{"compound": "HfO2", "space_group": "Pca21", "system": "C on O's site next to Y on Hf's site, charge -1, at a 4-fold site of O, C1 symmetry", "method": "DFT (r2SCAN)", "C–O bond length at the defect [Å]": 1.605, "total spin magnetic moment [μ_B]": 0}
{"compound": "alpha-Al2O3", "space_group": "R-3c, rhombohedral", "system": "rhodium interstitial (Rh_i), charge +1, spin 1, about S6 symmetry, nucleus: Al with 6 O at 1.83 to 2.06 Å, 2.84 Å from the atom with the most spin, mean of 6 alike", "method": "hybrid DFT (HSE06)", "remark": "the isotropic part lacks core polarization", "²⁷Al isotropic hyperfine coupling constant [MHz]": -1.59, "b(²⁷Al) = (A∥ − A_iso)/2 [MHz]": 0.67}
{"compound": "H2O2* dissociation to OOH* + H* on CO/Ir(111) with 7.8 CO species/nm²", "system": "1.03 nm² cell", "method": "RPBE//rev-vdW-DF2", "remark": "the layer rearranges into a higher form than its reference, and a lower one may exist; an adsorbed state may be short-lived", "reverse activation energy relative to the separately adsorbed products [eV]": 0.38}
{"compound": "amorphous phase of In-Ga-Zn-O with 2:3:1 cation stoichiometry", "system": "O atom (bonded to 2 In and 1 Zn; 3.25 Å from the defect) at an O vacancy with one H 6.0 Å away (charge -1; as H on metal; the missing O was bonded to 1 In and 2 Ga; the metals nearest to the vacant site are In at 2.0 Å, Zn at 2.3 Å, Ga at 2.5 Å, Ga at 3.0 Å and In at 3.1 Å)", "method": "LAK on r2SCAN geometries", "remark": "such values missed their lab check; a learned potential made the glass; it may ionize in a larger cell; metals trap two of the electrons, and in HSE06 such forms are almost never as stable as charge +1", "¹⁷O C_Q [MHz]": 4.91}
{"compound": "interstitial C near the interface of Al2O3 on 4H-SiC(0001)", "system": "0.5 Å into the amorphous Al2O3 from interface 2, the C face, (000-1), of 4H-SiC against Al2O3, bonded to 1 C + 3 Si at charge +2, bonded to 2 Al + 1 C + 1 Si at charge -4", "method": "DFT (r2SCAN)", "remark": "one site in one model; a metastable level in HSE06; includes a wider rearrangement of the stack; involves a charge that breaks a bond of the interface's own; not converged with the cell's size; the same calculation in HSE06 missed its lab check", "defect level (0/-1) above EV of 4H-SiC [eV]": 1.48, "defect level (-1/-2) above EV of 4H-SiC [eV]": 0.54}
{"compound": "ZrC", "space_group": "Fm-3m", "system": "interstitial F, another low site, F takes a site of C and pushes that atom out, F next to 6 Zr and 1 C, host C displaced off the lattice sites, 0.21 Å from the nearest ideal C site", "method": "RPBE on rescaled r2SCAN geometries", "remark": "not checked against measurements", "relative energy E_rel with respect to the site most favoured by r2SCAN (F with 6 Zr and 1 C neighbours, host C pushed off its lattice site, no zero-point correction) [eV]": 0.24}
{"compound": "interstitial Ni in amorphous Ta2O5", "system": "charge +2, mean over cells", "method": "DD-PBE0 on r2SCAN geometries", "remark": "not checked against measurements; a learned potential made the glass", "migration barrier over 10 Å from the lowest-energy site [eV]": 1.53}
{"compound": "beta-Si3N4", "system": "vacant nitrogen site paired with aluminum incorporated on the silicon sublattice (VN–AlSi), on the N site with 3 Si neighbours at a mean 1.73 Å, net spin 0 μB at charge +2 and 1 μB at charge +1", "method": "DD-r2SCAN", "remark": "one charge is never the lowest (negative U); such values missed their lab check", "vertical emission energy for radiative capture of an electron by the defect in charge state +2 [eV]": 2.82, "E_opt (vertical), electron photoionization to the conduction band from charge +1 [eV]": 6.90, "optical ionization energy (vertical) for hole detrapping from charge +2 [eV]": 4.13}
{"compound": "CH3CH2OH(a) → CH3CHOH(a) + H(a) on Ru(0001) precovered with 1.3 1,5-COD/nm²", "system": "1.59 nm² cell, cod: 1,5-cyclooctadiene", "method": "optB88-vdW//rev-vdW-DF2", "remark": "not checked against measurements", "surface reaction energy ΔE, each adsorbate in its own cell [eV]": -0.05}
{"compound": "Al3Hf", "space_group": "I4/mmm, tetragonal", "system": "free-standing 1.05 nm diameter [100] nanowire, D022 structure, 20 atoms per repeat, as Al15Hf5", "method": "RPBE on rescaled r2SCAN geometries", "remark": "partly reconstructed from the ideal cut", "density of states at the Fermi level [states/(eV atom)]": 0.677}
{"compound": "zircon-type ZrSiO4", "system": "hydrogen interstitial (H_i), charge 0, spin 1/2, about C1 symmetry, nucleus: O with 1 Si at 1.61 Å and 2 Zr at 2.19 Å, 2.19 Å from the atom with the most spin", "method": "PBEsol on HSE06 geometries", "remark": "this charge is never the stable one; the sign means little, as η is near 1", "electric quadrupole interaction constant eQV_zz/h of O-17 [MHz]": -2.39}
{"compound": "amorphous phase of In-Ga-Zn-O with 5:1:6 cation stoichiometry", "system": "In atom (bonded to 5 O; 3.94 Å from the defect) at an O vacancy holding two H (charge +2; as one H on metal and a hydroxyl; the missing O was bonded to 4 Zn; nearest metals Zn at 1.9 Å, Zn at 1.9 Å, Zn at 2.0 Å, Zn at 2.0 Å and Ga at 3.6 Å)", "method": "HSE06 on r2SCAN geometries", "remark": "such values missed their lab check, which had only other elements; a learned potential made the glass", "indium-115 quadrupolar coupling C_Q [MHz]": -222}